Simulation summary

hexagonal GaN, As substitutional on N adjacent to a N vacancy, charge 0, spin 1/2, about Cs symmetry, nucleus: Ga with 3 N at 1.94 to 1.99 Å, with the most spin, mean of 2 alike | r²SCAN on HSE06 geometries (remark: the isotropic part lacks core polarization; in a test radical the isotropic part was over 25% off the all-electron value) | Fermi contact term for ⁶⁹Ga 774 MHz | axial hyperfine coupling constant b of ⁶⁹Ga (with A∥ = a + 2b) 37.2 MHz